GeS₂ (P6₃mc) | HSE06+D3 | theoretical min. direct gap: 1.72 eV | volumetric mass density: 4.04 g/cm3 | E_compound − E_competing phases: 94 meV/atom; vs observed: GeS2 (orthorhombic, Fdd2): density = 3.01 g/cm³ (298 K)
Cs2RbAg3P2 (R-3m) | perturbation theory (r2SCAN) | ε_inf specified in the AMSET settings: 6.2